Computed values

## trigonal V$_{4}$Ga$_{2}$GeC (space group #164)
SevenNet-l3i5 (machine-learned potential) results
remark: without LO-TO splitting
highest zone-center phonon: 620 cm-1

## monoclinic AgBiSiSe$_{4}$ (space group #5), I-4 site ordering
HSE results
remark: doubtful: the cells may differ in a second way, such as a distortion that only some of them made, so their differences needn't come from the stated change
calculated band gap: 1.1 eV

## orthorhombic Ca$_{3}$PSb (space group #59), same cell size and shape as Sr$_{3}$PSb
HSE results
mean distance to the nearest neighbour: 3.118 Å
mean distance from the Ca site to its 3 nearest neighbours: 3.123 Å

## monoclinic InAl$_{2}$P$_{3}$ (space group #12), external pressure of 0.5 GPa
TM results
calculated band gap: 0.6 eV